Calculated properties

Calculations on an O dangling bond with a single Si back-bond near the SiO2/Si(110) interface (5.7 Å into the amorphous SiO2 from interface 1, total charge 0, reaction: O-H → bare O + H on a nearby anion) with r2SCAN (remark: one path at one site in one model; not checked against measurements) yield a forward barrier of 2.54 eV, a reverse barrier of 0.12 eV and a reaction energy (final less initial state) of 2.41 eV.